Calculated properties

GAM predicts that InSi (Cmcm, no. 63) has a volume per atom of 19.9 Å³ per atom.

r²SCAN gives Cu3K3As2 (R-3m, no. 166) a lattice parameter along the a axis of 5.740 Å, a unit-cell parameter c of 20.54 Å, a mass density of 3.892 g/cm³, an average nearest-neighbor distance of 2.750 Å and a K–neighbour distance averaged over the 14 closest atoms of 3.551 Å.

B1WC gives InLiRb2F6 (Fm-3m, no. 225) a calculated E_g (direct) of 7.510 eV.

DFT-LDA gives CuCo2Nb3 (P-3m1, no. 164) an electronic DOS in a window of about ±0.2 eV centered on the Fermi energy of 0.863 states/eV per atom.